We ran r²SCAN on the (104) surface of Fe3NiAl4 in P4/mmm and found that its workfunction is 4.71 eV.

We ran r²SCAN on the (103) surface of YNiSn3 in I4/mmm (no spin) and found that its workfunction is 3.80 eV.

When a (10-13) slab of PbSc$_2$C MAX phase is calculated with r²SCAN, the workfunction is 3.83 eV.

We ran r²SCAN on a (100) slab of A15 niobium-germanium and found that its workfunction is 3.75 eV.

We ran r²SCAN on the (11-20) surface of Sc3MgCu8 in P3m1 and found that its workfunction is 4.11 eV.

We ran r²SCAN on a (211) slab of AlZn$_2$Hf in P4/mmm and found that its workfunction is 3.97 eV.

When a (10-12) slab of Pb$_3$Mg$_3$Lu$_2$ in P6$_3$/mcm is calculated with r²SCAN, the workfunction is 3.94 eV.

When a (02-21) slab of ReW$_3$Zr$_2$ in R-3m is calculated with r²SCAN, the workfunction is 4.11 eV.

When a (311) slab of Rh$_3$BiTe$_2$ in Cmcm is calculated with r²SCAN+rVV10, the workfunction is 4.56 eV.

We ran r²SCAN+rVV10 on a (100) slab of Bi$_2$PdRhBa in P2$_1$/m and found that its workfunction is 3.75 eV.

When the (211) surface of Ti5CuAl4 in P4/m is calculated with r²SCAN, the workfunction is 4.29 eV.

When a (201) slab of Ag$_2$Pt in C2/m is calculated with r²SCAN+rVV10, the workfunction is 4.44 eV.

When a (001) slab of Ga$_4$Mn$_3$ in C2/m is calculated with r²SCAN, the workfunction is 4.90 eV.

We ran r²SCAN on a (100) slab of bcc molybdenum and found that its workfunction is 3.06 eV. In experiments on it, the work function is 4.35 eV (bcc, single crystal, (100) face).

When a (331) slab of HgMoTi$_2$ in Fm-3m is calculated with r²SCAN+rVV10, the workfunction is 4.27 eV.

When the (20-1) surface of La4LuON4 in C2/m is calculated with r²SCAN+rVV10, the workfunction is 2.60 eV.

We ran r²SCAN on a (101) slab of dihafnium nitride (Hf$_2$N) in I4$_1$/amd and found that its workfunction is 3.27 eV.

We ran r²SCAN on a (010) slab of Co$_3$Sc$_2$Si$_5$ in C2/c and found that its workfunction is 4.14 eV.

We ran r²SCAN on the (101) surface of Ba2PtScO3 in P4/nmm and found that its workfunction is 1.87 eV.

When a (10-12) slab of chromium germanium carbide MAX phase in P6$_3$/mmc is calculated with r²SCAN, the workfunction is 4.37 eV.

When the (111) surface of Ni2CuSi in P4/mmm (no spin) is calculated with r²SCAN, the workfunction is 4.55 eV.

We ran r²SCAN on the (331) surface of Rh2FeAl in Fm-3m and found that its workfunction is 4.43 eV.

When the (103) surface of Sc3C2 in Fddd is calculated with r²SCAN, the workfunction is 3.44 eV.

When a (001) slab of AgW$_3$V$_5$Ti in P4/nmm is calculated with r²SCAN, the workfunction is 4.15 eV.